Calculated properties

With DD-PBE0 on HSE06 geometries, we obtain for Al_Ge-N_Ge in Ge (at the measured lattice, charge -1, spin 1/2, about Cs symmetry, nucleus: Ge with 4 Ge at 2.45 Å, 4.06 Å from the atom with the most spin) (remark: this charge is never the stable one; the isotropic part lacks core polarization) an isotropic ⁷³Ge hyperfine coupling a of -15.2 MHz and an axial ⁷³Ge hyperfine coupling b (A∥ = a + 2b) of -1.49 MHz.